First-principles data

Calculations on NbWCo$_6$ (P$\bar{6}$m2) (NSP calculation) with LDA yield a density of states within about 0.2 eV of the Fermi level of 1.038 states/eV per atom.

With PBE, we obtain for ZrTaSi$_2$ (Pmmn) a density of states within about 0.2 eV of the Fermi level of 0.422 states/eV per atom.